Calculated properties

compound	symmetry	case	method	remark	result
Sc2Ga4AlInO12	C2	+1% uniaxial strain along [100]	PBEsol	doubtful	harmonic mean of the directional hole effective masses 2.354 m_0
La2Te2S	R-3m, #166	-3% (0001) biaxial strain	r²SCAN+D4	-	harmonic mean of the directional hole effective masses 0.628 m_0; elastic strain energy 13.93 meV atom⁻¹; mean in-plane stress σ_∥ (positive = tensile) -2.110 GPa
K2SrCd2Te4	C2/m, #12	-2.4% (010) biaxial strain	PBEsol	doubtful	harmonic mean of the directional hole effective masses 0.641 m_0
Ba2ScBiO6	R-3, #148	cell parameters taken from Pb2ScBiO6	WC	doubtful	harmonic mean of the directional hole effective masses 1.218 m_0
YInOSe2	P4/nmm, #129	-	PBEsol	doubtful	harmonic mean of the directional hole effective masses 0.440 m_0
Ca2Zn4S5Te	P3	-	r2SCAN	-	harmonic mean of the directional hole effective masses 0.699 m_0
C6H12Se2	P-1	at 2 GPa	HSE06+D3	doubtful	harmonic mean of the directional hole effective masses 3.159 m_0
Zn2MnPN4	Amm2, #38	-	HSE06	-	harmonic mean of the directional hole effective masses 0.597 m_0; maximum local spin moment 3.577 μ_B
PbB2O3F2	P31m, #157	-	rev-vdW-DF2	doubtful	harmonic mean of the directional hole effective masses 1.750 m_0
ordered Zn0.75Hg0.25Se	Fmm2, #42	Amm2 configuration	r2SCAN	-	harmonic mean of the directional hole effective masses 0.216 m_0; energy relative to the Pmm2 ordering -2.971 meV atom⁻¹
ordered Cs2AuAs0.5P0.5	Amm2, #38	-0.8% [100] uniaxial strain	r2SCAN	-	harmonic mean of the directional hole effective masses 0.911 m_0; elastic strain energy 0.132 meV atom⁻¹; tension-positive uniaxial stress -0.111 GPa
ordered MgMn2Se2Te0.5S0.5	Cm, #8	-	HSE06	-	harmonic mean of the directional hole effective masses 0.408 m_0; maximum local spin moment 4.518 μ_B
ScSiGeTaO8	I-4m2, #119	+0.8% (001) biaxial strain	r²SCAN+rVV10	-	harmonic mean of the directional hole effective masses 2.906 m_0
ordered Al0.5Ga0.5PTe2Se2	P1, #1	-0.5% [100] uniaxial strain	PBEsol	-	harmonic mean of the directional hole effective masses 0.306 m_0; elastic strain energy 0.112 meV atom⁻¹; tension-positive uniaxial stress -0.238 GPa
tetragonal SrSnO3	-	+1.5% (001) biaxial strain	N12	doubtful	harmonic mean of the directional hole effective masses 1.916 m_0
Li10SnP2S12	P4_2mc, #105	-	r²SCAN+SOC	-	harmonic mean of the directional hole effective masses 2.887 m_0
ScCuS2	R-3m, #166	-	PBEsol	-	harmonic mean of the directional hole effective masses 0.441 m_0; C11 84.60 GPa; C12 33.80 GPa; C13 58.95 GPa; C33 239.2 GPa
MgGa2O4	Pnma, #62	+2.25% [100]/[010] shear strain	PBEsol	-	harmonic mean of the directional hole effective masses 3.028 m_0; elastic strain energy 0.830 meV atom⁻¹; shear stress 1.247 GPa
YbAsO4	I4_1/amd, #141	+3% [001] uniaxial strain, lateral dimensions fixed	r2SCAN	doubtful	harmonic mean of the directional hole effective masses 2.636 m_0
CuV2O6	P-1, #2	+2% [001] uniaxial strain	HISS	doubtful	harmonic mean of the directional hole effective masses 2.867 m_0
GeBiSe3	R-3, #148	-	rev-vdW-DF2	doubtful: the gap is so narrow that the bands may be inverted	harmonic mean of the directional hole effective masses 0.252 m_0
In2S3	Cc, #9	-1.5% [010] uniaxial strain	r2SCAN	-	harmonic mean of the directional hole effective masses 1.005 m_0; elastic strain energy 0.458 meV atom⁻¹; tension-positive uniaxial stress -0.362 GPa
ordered Sc0.2In0.6Al0.2N	Imm2, #44	-	LDA	-	harmonic mean of the directional hole effective masses 0.722 m_0
La4PtO8	Cmmm, #65	-	r2SCAN	doubtful	harmonic mean of the directional hole effective masses 9.212 m_0